{"compound": "fluorite CeO₂", "method": "DFT (r2SCAN)", "average linear thermal expansion coefficient at 100 K [ppm/°C]": 5.3, "average linear thermal expansion coefficient at 200 K [ppm/°C]": 9.2, "average linear thermal expansion coefficient at 300 K [ppm/°C]": 10.7, "average linear thermal expansion coefficient at 400 K [ppm/°C]": 11.3, "average linear thermal expansion coefficient at 500 K [ppm/°C]": 11.6, "average linear thermal expansion coefficient at 700 K [ppm/°C]": 11.9, "experimental value": "linear thermal expansion coefficient 13 10⁻⁶/K (cubic, ceramic)"}
{"compound": "stannite Cu₂ZnGeTe₄", "method": "r2SCAN+rVV10", "average linear thermal expansion coefficient at 1000 K [ppm/°C]": 10.3, "average linear thermal expansion coefficient at 1300 K [ppm/°C]": 10.5}
{"compound": "TaRu₇", "space_group": "P6̄m2", "method": "DFT (r2SCAN)", "average linear thermal expansion coefficient at 1000 K [ppm/°C]": 7.3, "average linear thermal expansion coefficient at 1300 K [ppm/°C]": 7.4}
{"compound": "Bi₃SbTe₆", "space_group": "R3̄m", "method": "r2SCAN+rVV10", "average linear thermal expansion coefficient at 100 K [ppm/°C]": 12.7, "average linear thermal expansion coefficient at 200 K [ppm/°C]": 13.8, "average linear thermal expansion coefficient at 300 K [ppm/°C]": 14.0, "average linear thermal expansion coefficient at 400 K [ppm/°C]": 14.1, "average linear thermal expansion coefficient at 500 K [ppm/°C]": 14.2, "average linear thermal expansion coefficient at 700 K [ppm/°C]": 14.2}
{"compound": "Ni₂In₃", "space_group": "P3̄m1", "method": "DFT (r2SCAN)", "average linear thermal expansion coefficient at 100 K [ppm/°C]": 10.6, "average linear thermal expansion coefficient at 200 K [ppm/°C]": 13.6, "average linear thermal expansion coefficient at 300 K [ppm/°C]": 14.4, "average linear thermal expansion coefficient at 400 K [ppm/°C]": 14.6, "average linear thermal expansion coefficient at 500 K [ppm/°C]": 14.8, "average linear thermal expansion coefficient at 700 K [ppm/°C]": 14.9}